trigonal Ca2RuZn6 (#164)
functional: SG4
remark: doubtful: it includes the strain energy of another functional's geometry
E_f: -0.15 eV per atom

Ag3AuC4N4S4 (P1)
functional: r²SCAN
E_f: 0.18 eV per atom

tetragonal Pt2CuGa (#139)
functional: optB86b-vdW
remark: doubtful: it includes the strain energy of another functional's geometry
E_f: -0.48 eV per atom

orthorhombic MgZnS2 (#62)
functional: HSE
E_f: -1.20 eV per atom